PBEsol predicts that a neutral molybdenum-on-palladium antisite defect in Pd$_{12}$Mo (space group #204) (26-atom cell, Pd-rich growth conditions) has a formation enthalpy of -0.28 eV.

PBEsol+D3(BJ) predicts that a neutral As-on-Sb antisite (site 2 of 3) in Ga7AsSb6 (space group Imm2) (28-atom cell, from the pure elements) (remark: doubtful: it includes the strain energy of another functional's geometry) has a formation enthalpy of -0.11 eV.

PBEsol gives a neutral iridium vacancy in Ir$_{3}$Ru$_{3}$W$_{2}$ (space group #187) (supercell size: 24 atoms, reference: pure elements) a formation enthalpy of 3.80 eV.

SevenNet-0 (machine-learned potential) gives a neutral aluminum-on-nickel antisite defect (next to 6 Al and 3 Hf) in Al$_{4}$Ni$_{2}$HfY (space group #38) (supercell size: 32 atoms, reference: pure elements) a formation enthalpy of 1.23 eV.

HSE06 gives a neutral antimony-on-aluminum antisite defect (site 4 of 5) in Al$_{5}$InP$_{5}$Sb (space group #8) (supercell size: 36 atoms, reference: pure elements) (remark: doubtful: it includes the strain energy of another functional's geometry) a formation enthalpy of 2.62 eV.

SOGGA gives a neutral aluminum vacancy in AlCu$_{3}$Ti$_{2}$ (space group #194) (supercell size: 36 atoms, reference: pure elements) (remark: doubtful: it includes the strain energy of another functional's geometry) a formation enthalpy of 3.20 eV.

r²SCAN predicts that neutral interstitial oxygen in ordered InP$_{0.6}$As$_{0.2}$Sb$_{0.2}$ (space group #8) (supercell size: 30 atoms, reference: pure elements) has a formation enthalpy of -1.47 eV.

PET-OMAD-S (machine-learned potential) gives a neutral Si vacancy (site 3 of 6) in SnSi6 (space group C2/m) (42-atom cell, Sn-rich) a formation enthalpy of 1.64 eV.

rVV10 predicts that a neutral tellurium vacancy (site 4 of 7) in ordered Hf$_{0.25}$Zr$_{0.75}$Se$_{0.25}$Te$_{1.75}$ (space group #6) (supercell size: 24 atoms, reference: pure elements) has a formation enthalpy of 2.90 eV.

LDA gives a neutral sulfur vacancy in manganese(II) fluorosulfate (space group #147) (supercell size: 33 atoms, reference: pure elements) (remark: doubtful: it includes the strain energy of another functional's geometry) a formation enthalpy of 8.41 eV.

PET-OMat-S (machine-learned potential) predicts that a neutral palladium-on-zinc antisite defect in Zn$_{2}$Cu$_{2}$PdTi$_{2}$ (space group #166) (supercell size: 28 atoms, reference: pure elements) has a formation enthalpy of -0.09 eV.

PBEsol gives a neutral Si vacancy in Hf2NiSi2 (space group P4/mbm) (30-atom cell, from the pure elements) a formation enthalpy of 2.73 eV.

PET-MAD-S 1.6 (machine-learned potential) gives a neutral selenium-on-molybdenum antisite defect in MoTiSe$_{4}$ (space group #8) (supercell size: 36 atoms, reference: pure elements) (remark: doubtful: it includes the strain energy of another functional's geometry) a formation enthalpy of 3.83 eV.

MACE-MPA-0 (machine-learned potential) gives a neutral platinum-on-yttrium antisite defect in Pt$_{5}$RhY$_{2}$ (space group #55) (supercell size: 32 atoms, reference: pure elements) a formation enthalpy of 4.20 eV.

HSE06 predicts that a neutral Po vacancy in ZnPo (space group F-43m) (32-atom cell, Po-rich) (remark: doubtful: it includes the strain energy of another functional's geometry) has a formation enthalpy of 3.39 eV.

optB88-vdW gives a neutral Rb interstitial in Rb2Mn3Se4 (space group Ibam) (36-atom cell, from the pure elements) (remark: not the ground state; doubtful: it includes the strain energy of another functional's geometry) a formation enthalpy of 0.41 eV.

HSE06+D3(BJ) predicts that a neutral molybdenum-on-niobium antisite defect (next to 6 Se) in MoNbSSe$_{3}$ (space group #25) (supercell size: 24 atoms, reference: pure elements) (remark: doubtful: it includes the strain energy of another functional's geometry) has a formation enthalpy of 0.76 eV.

vdW-DF2 gives a neutral oxygen vacancy (4-fold site) in InIrSr$_{2}$O$_{6}$ (space group #12) (supercell size: 30 atoms, reference: pure elements) (remark: doubtful: it includes the strain energy of another functional's geometry) a formation enthalpy of 3.09 eV.

r²SCAN+SOC predicts that a neutral palladium-on-tellurium antisite defect in Pd$_{6}$TaTe (space group #123) (supercell size: 32 atoms, reference: pure elements) (remark: doubtful: it includes the strain energy of another functional's geometry) has a formation enthalpy of 0.13 eV.

optB88-vdW predicts that a neutral tungsten-on-selenium antisite defect (site 1 of 2) in W$_{4}$NbS$_{8}$Se$_{2}$ (space group #8) (supercell size: 30 atoms, reference: pure elements) (remark: doubtful: it includes the strain energy of another functional's geometry) has a formation enthalpy of 4.76 eV.

PBEsol gives a neutral copper vacancy in CuCaBN (space group #129) (supercell size: 32 atoms, reference: pure elements) (remark: doubtful) a formation enthalpy of 1.10 eV.

PET-OMat-S (machine-learned potential) predicts that a neutral nickel vacancy in CuNiYMg (space group #216) (supercell size: 32 atoms, reference: pure elements) has a formation enthalpy of 0.54 eV.

MACE-MPA-0 (machine-learned potential) predicts that a neutral zinc vacancy (site 3 of 4) in Zn$_{7}$SSe$_{6}$ (space group #44) (supercell size: 28 atoms, reference: pure elements) has a formation enthalpy of 2.77 eV.

SG4 predicts that a neutral phosphorus-on-arsenic antisite defect (site 2 of 2) in Ga$_{6}$NP$_{3}$As$_{2}$ (space group #6) (supercell size: 24 atoms, reference: pure elements) (remark: doubtful: it includes the strain energy of another functional's geometry) has a formation enthalpy of -0.24 eV.